At the LAK on r2SCAN geometries level, chlorine-doped SnO2 (space group P42/mnm) with 3.12% of the oxygen substituted (1.7×10²¹ dopant atoms/cm³) (ordered neutral dopants, lattice constants fixed at pristine r2SCAN values, dopant site symmetry mm2, SOC neglected) (remark: the same calculation in HSE06 missed its lab check; another form is close in energy, and other methods may prefer it) shows a calculated change in the band gap on doping (between the host-like band edges) of 0.009 eV.

According to LAK on r2SCAN geometries, Al-doped Si (Fd-3m, 3.9×10²⁰ cm⁻³, 0.781 at.% substitutional Al) (non-SOC calculation, ordered array of neutral impurities, host at its undoped r2SCAN lattice constants) (remark: the same calculation in HSE06 missed its lab check) has a calculated change in the band gap on doping (between the host-like band edges) of -0.061 eV.

At the TASK on r2SCAN geometries level, zirconium-doped SnO2 (space group P42/mnm) with 6.25% of the tin substituted (1.7×10²¹ dopant atoms/cm³) (non-SOC calculation, ordered array of neutral impurities, host at its undoped r2SCAN lattice constants) (remark: the same calculation in HSE06 missed its lab check) shows a calculated change in the band gap on doping (between the host-like band edges) of 0.286 eV.

At the TASK on r2SCAN geometries level, ZnO (P63mc) with Ga on 6.25% of the Zn sites (2.6×10²¹ cm⁻³) (periodic array of neutral dopants, at the undoped r2SCAN lattice, no spin-orbit coupling) (remark: the same calculation in HSE06 missed its lab check) shows a calculated change in the band gap on doping (between the host-like band edges) of -0.273 eV.

According to HSE06 on r2SCAN geometries, Si3Ge (P-4m2) with Ga on 6.25% of the Ge sites (7.5×10²⁰ cm⁻³) (ordered alloy, periodic array of neutral dopants, at the undoped r2SCAN lattice, no spin-orbit coupling) (remark: this method missed its lab check) has a calculated change in the band gap on doping (between the host-like band edges) of -0.078 eV.

At the TASK on r2SCAN geometries level, the F-43m phase of SiGe with Tl-for-Ge substitution at 6.25% of the Ge positions (doping level 1.5×10²¹ cm⁻³) (ordered-alloy model without spin-orbit coupling, periodic arrangement of neutral dopant atoms, undoped bulk r2SCAN cell dimensions) (remark: the same calculation in HSE06 missed its lab check) shows a calculated change in the band gap on doping (between the host-like band edges) of -0.224 eV.

According to LAK on r2SCAN geometries, InP (F-43m) at a substitutional C doping level of 7.3×10²⁰ cm⁻³ (P-site dopant fraction x = 3.7%) (non-SOC calculation, ordered array of charge-neutral dopants, undoped r2SCAN+rVV10 cell parameters) (remark: the same calculation in HSE06 missed its lab check) has a calculated change in the band gap on doping (between the host-like band edges) of -0.178 eV.

According to HSE06 on r2SCAN geometries, heavily tin-doped β-Ga2O3 (C2/m) with dopants occupying 8.33% of the gallium sites (3.2×10²¹ atoms/cm³) (charge-neutral periodic doping, site bonded to 6 oxygen atoms, cell fixed to the undoped r2SCAN lattice, dopant site symmetry m, no spin-orbit interaction) (remark: this method missed its lab check) has a calculated change in the band gap on doping (between the host-like band edges) of -0.424 eV.